r2SCAN+rVV10//rev-vdW-DF2 gives H(ads) on Ru(0001) carrying 1.3 preadsorbed hfac ligands per square nanometre (1.59 nm² cell, hfac: hexafluoroacetylacetonate) (remark: the same calculation in rev-vdW-DF2 missed its lab check on clean surfaces; the clean surface's cell may differ in width) a change in adsorption energy from the clean surface (positive if weaker) of 0.01 eV.
RPBE//rev-vdW-DF2 predicts that HCHO adsorbed on Mo(110) precovered with 1.7 C6H6 per nm² (1.75 nm² cell) (remark: the same calculation in rev-vdW-DF2 missed its lab check on clean surfaces; the clean surface's cell may differ in width) has a change in adsorption energy from the clean surface (positive if weaker) of 0.15 eV.